First-principles data

Within r²SCAN, an O atom (bonded to 3 In and 1 Ga at 1.91 to 2.20 Å) in amorphous In-Ga-Zn oxide (In:Ga:Zn = 3:2:1) (defect-free, quenched sample 5) (remark: such values missed their lab check; a learned potential made the glass) is found to have a ¹⁷O NMR quadrupolar coupling parameter C_Q of -2.48 MHz and an asymmetry ηQ of the quadrupole coupling tensor of 0.56.